Calculated properties

1. BaCu₂Al, slab model of the (112̄0) surface, ~13 Å thick, indexed on the ordered crystal's axes, outermost Ba replaced by Sr: HSE06 (remark: doubtful) density of states within about 0.2 eV of the Fermi level 0.614 states/eV per atom
2. Sc₅Au₄In (101) [No. 123], film thickness 6.6 Å: PBEsol density of states within about 0.2 eV of the Fermi level 0.994 states/eV per atom
3. Mg2Ir3Zn3 [Amm2], (010) surface, 5.9 Å film: PBEsol density of states within about 0.2 eV of the Fermi level 0.806 states/eV per atom
4. ErCoSi₂ [No. 63]: rVV10+U density of states within about 0.2 eV of the Fermi level 0.496 states/eV per atom, spin polarisation near the Fermi level 0.05 %, largest spin moment on one atom 3.027 μB
5. Mg5Pt2 [C2/c], (001) surface, 7.5 Å film: HSE06 density of states within about 0.2 eV of the Fermi level 0.344 states/eV per atom
6. TaIr₂ (101) [No. 141], film thickness 7.7 Å: r²SCAN density of states within about 0.2 eV of the Fermi level 0.681 states/eV per atom
7. SrIrSi [P213], (001) surface, 6.4 Å film: LDA density of states within about 0.2 eV of the Fermi level 0.446 states/eV per atom
8. TiNbSi (101̄0) [No. 189], film thickness 11.7 Å: r²SCAN density of states within about 0.2 eV of the Fermi level 0.756 states/eV per atom
9. Ni₃Ge (100) [No. 139], film thickness 9.0 Å: LDA density of states within about 0.2 eV of the Fermi level 0.951 states/eV per atom
10. W₃GeSi₅ [No. 107]: PBEsol density of states within about 0.2 eV of the Fermi level 0.107 states/eV per atom, shear modulus (Hill average) 191.7 GPa, Young's modulus (Hill average) 447.7 GPa, elastic constant C11 429.5 GPa, elastic constant C12 123.1 GPa, elastic constant C13 99.57 GPa
11. Ba₃Sr₂Ca (100) [No. 65], film thickness 16.6 Å: r2SCAN+SOC (remark: doubtful) density of states within about 0.2 eV of the Fermi level 1.340 states/eV per atom
12. Au₂GeSb (100) [No. 59], film thickness 12.5 Å: rev-vdW-DF2 density of states within about 0.2 eV of the Fermi level 0.440 states/eV per atom
13. Ru₄Pt (101̄0) [No. 194], film thickness 9.4 Å: PBEsol density of states within about 0.2 eV of the Fermi level 1.297 states/eV per atom
14. YNiAl₄Ge₂ (112̄0) [No. 166], film thickness 10.2 Å: BEEF-vdW density of states within about 0.2 eV of the Fermi level 0.312 states/eV per atom
15. La₂GaTe (112̄0) [No. 166], film thickness 8.6 Å: PBEsol density of states within about 0.2 eV of the Fermi level 0.807 states/eV per atom
16. MgPd₂Cu (110) [No. 225], film thickness 6.4 Å: LDA density of states within about 0.2 eV of the Fermi level 0.304 states/eV per atom
17. Ti₂Pd₂Ag [No. 127]: HISS density of states within about 0.2 eV of the Fermi level 0.511 states/eV per atom
18. Sc₂GeSe (101̄0) [No. 166], film thickness 4.4 Å: BEEF-vdW density of states within about 0.2 eV of the Fermi level 0.662 states/eV per atom
19. Ta₄W₅ (101̄0) [No. 164], film thickness 15.7 Å: r²SCAN density of states within about 0.2 eV of the Fermi level 0.798 states/eV per atom
20. Zr₂NbAu (110) [No. 123], film thickness 4.8 Å: r²SCAN (remark: doubtful) density of states within about 0.2 eV of the Fermi level 1.160 states/eV per atom
21. Mg₂Ti₄CN [No. 164]: LDA density of states within about 0.2 eV of the Fermi level 0.705 states/eV per atom
22. LaAuCuGa₂ (110) [No. 129], film thickness 6.5 Å: optB88-vdW density of states within about 0.2 eV of the Fermi level 0.871 states/eV per atom
23. La₄CSe₃ (110) [No. 13], film thickness 10.7 Å: HSE06 density of states within about 0.2 eV of the Fermi level 0.303 states/eV per atom
24. VPdTe4 [Cm], sheet, 2 layers: optB86b-vdW density of states within about 0.2 eV of the Fermi level 0.706 states/eV per atom, spin polarisation near the Fermi level 37.04 %, largest spin moment on one atom 0.994 μB